With DFT-LDA, we obtain for SnGeO4 (P21/c) a directional harmonic mean hole mass ⟨1/m_h*⟩⁻¹ of 1.632 m_e. With GFN1-xTB (tight binding), we obtain for HfTi3O8 (hafnium titanium oxide) (C2/m) (-1.5% axial strain in the [010] direction) a directional harmonic mean hole mass ⟨1/m_h*⟩⁻¹ of 0.821 m_e, an elastic strain energy of 1.922 meV atom⁻¹ and an applied uniaxial stress (σ > 0 for tension) of -4.330 GPa. Calculations on orthorhombic tridymite (SiO2) (C2221) (+3% uniaxial deformation along [010], cell otherwise fixed) with GGA-PBEsol (remark: doubtful) yield a directional harmonic mean hole mass ⟨1/m_h*⟩⁻¹ of 3.485 m_e. With r2SCAN meta-GGA, we obtain for GeSi3O8 (Fmm2) (remark: doubtful) a directional harmonic mean hole mass ⟨1/m_h*⟩⁻¹ of 1.643 m_e. With GFN1-xTB (tight binding), we obtain for GeC7 (P-43m) (under biaxial strain of +0.5% in the (001) plane) a directional harmonic mean hole mass ⟨1/m_h*⟩⁻¹ of 0.464 m_e, an elastic strain energy of 0.850 meV atom⁻¹ and a ⟨σ_∥⟩ (tension positive) of 3.798 GPa. Calculations on BaCdAsF (P4/nmm) (+2% axial strain in the [001] direction) with r2SCAN meta-GGA yield a directional harmonic mean hole mass ⟨1/m_h*⟩⁻¹ of 0.421 m_e, an elastic strain energy of 1.182 meV atom⁻¹ and an applied uniaxial stress (σ > 0 for tension) of 0.866 GPa. Calculations on Pb3ZrHf2O9 (lead zirconium hafnium oxide) (P4/mmm) with GGA-PBEsol (remark: doubtful) yield a directional harmonic mean hole mass ⟨1/m_h*⟩⁻¹ of 1.651 m_e. With r2SCAN meta-GGA, we obtain for MgGeO3 (P4mm) (pressure: 1.5 GPa) (remark: doubtful) a directional harmonic mean hole mass ⟨1/m_h*⟩⁻¹ of 1.163 m_e. Calculations on SnGe4SeTe4 (Cm) (-2% biaxial strain in the (010) plane) with r2SCAN meta-GGA (remark: doubtful: the k-points may have missed a band edge, or a crossing of bands) yield a directional harmonic mean hole mass ⟨1/m_h*⟩⁻¹ of 0.104 m_e. With r2SCAN meta-GGA, we obtain for Li3In2CoO6 (C2/m) (remark: doubtful) a directional harmonic mean hole mass ⟨1/m_h*⟩⁻¹ of 5.376 m_e. Calculations on Ba2TiSnO6 (barium titanium tin oxide) (P4/mmm) (-1.2% axial strain in the [001] direction) with GGA-PBE (remark: doubtful) yield a directional harmonic mean hole mass ⟨1/m_h*⟩⁻¹ of 1.150 m_e. Calculations on Pb2ZrSnO6 (lead zirconium tin oxide) (R3m) with DFT-LDA yield a directional harmonic mean hole mass ⟨1/m_h*⟩⁻¹ of 0.816 m_e. With DFT-LDA, we obtain for wurtzite ZnO (P63mc) (+2% uniaxial strain along [1-100], other dimensions held) a directional harmonic mean hole mass ⟨1/m_h*⟩⁻¹ of 0.425 m_e, an elastic strain energy of 3.075 meV atom⁻¹ and an applied uniaxial stress (σ > 0 for tension) of 4.354 GPa. Experimentally, unstrained ZnO (wurtzite, P63mc) has a hole mass of 0.59 m_e (single value). With GGA-PBEsol, we obtain for Mg5SSe4 (R3m) a directional harmonic mean hole mass ⟨1/m_h*⟩⁻¹ of 0.599 m_e. With GGA-PBEsol, we obtain for Li2TaNbO6 (lithium tantalum niobium oxide) (Fm-3m) (remark: doubtful) a directional harmonic mean hole mass ⟨1/m_h*⟩⁻¹ of 1.623 m_e. With GGA-PBEsol, we obtain for InGa3Al3As7 (indium gallium aluminum arsenide) (Cm) a directional harmonic mean hole mass ⟨1/m_h*⟩⁻¹ of 0.137 m_e. Calculations on Sc4InN5 (scandium indium nitride) (R-3m) with BLYP yield a directional harmonic mean hole mass ⟨1/m_h*⟩⁻¹ of 0.417 m_e. Calculations on ScAlO3 perovskite (+1.5% axial strain in the [001] direction) with GGA-PBEsol (remark: doubtful: the differences between the cells may be largely numerical noise or rounding) yield a directional harmonic mean hole mass ⟨1/m_h*⟩⁻¹ of 1.066 m_e. With GGA-PBEsol, we obtain for W2Mo2S7Se (P3m1) (+2% biaxial strain in the (0001) plane) (remark: doubtful: the gap is so narrow that the bands may be inverted) a directional harmonic mean hole mass ⟨1/m_h*⟩⁻¹ of 0.733 m_e. With r2SCAN meta-GGA, we obtain for ScCu2GaO4 (scandium copper gallium oxide) (P-3m1) (remark: doubtful) a directional harmonic mean hole mass ⟨1/m_h*⟩⁻¹ of 1.289 m_e. With MS2, we obtain for PbTiI6 (R3) a directional harmonic mean hole mass ⟨1/m_h*⟩⁻¹ of 0.805 m_e. Calculations on a sheet of GePH6F with TPSS yield a directional harmonic mean hole mass ⟨1/m_h*⟩⁻¹ of 3.517 m_e. Calculations on Sc3In2N5 (scandium indium nitride) (I4/mmm) (+0.75% axial strain in the [001] direction) with r2SCAN meta-GGA yield a directional harmonic mean hole mass ⟨1/m_h*⟩⁻¹ of 0.536 m_e. Calculations on scrutinyite-type SnO2 with GLLB-SC (remark: doubtful) yield a directional harmonic mean hole mass ⟨1/m_h*⟩⁻¹ of 1.703 m_e. With GGA-PBE, we obtain for BaMgHfZrO6 (Pmmm) (remark: doubtful) a directional harmonic mean hole mass ⟨1/m_h*⟩⁻¹ of 1.418 m_e. With GGA-PBE, we obtain for KNaTiO3 (potassium sodium titanium oxide) (C2/c) (remark: doubtful) a directional harmonic mean hole mass ⟨1/m_h*⟩⁻¹ of 2.629 m_e. Calculations on YB3O6 (Ibam) (+2.4% biaxial strain in the (100) plane) with GGA-PBEsol yield a directional harmonic mean hole mass ⟨1/m_h*⟩⁻¹ of 2.125 m_e, an elastic strain energy of 12.97 meV atom⁻¹ and a ⟨σ_∥⟩ (tension positive) of 8.509 GPa. With revPBE+D3(BJ), we obtain for CsRbGe2Cl6 (Pm) (+1.6% uniaxial deformation along [100], cell otherwise fixed) (remark: doubtful) a directional harmonic mean hole mass ⟨1/m_h*⟩⁻¹ of 2.401 m_e. With DFT-LDA, we obtain for Mo2S3Se (P3m1) (+3.6% shear strain between [11-20] and [0001]) a directional harmonic mean hole mass ⟨1/m_h*⟩⁻¹ of 0.783 m_e, an elastic strain energy of 1.428 meV atom⁻¹ and a tangential stress of 0.695 GPa. With GGA-PBEsol, we obtain for In2GaAlP4 (indium gallium aluminum phosphide) (Cm) a directional harmonic mean hole mass ⟨1/m_h*⟩⁻¹ of 0.211 m_e. With GGA-PBEsol, we obtain for LiAgCl2 (lithium silver chloride) (R-3m) a directional harmonic mean hole mass ⟨1/m_h*⟩⁻¹ of 0.959 m_e. With r2SCAN meta-GGA, we obtain for Mg4As2Se (P-6m2) a directional harmonic mean hole mass ⟨1/m_h*⟩⁻¹ of 0.530 m_e.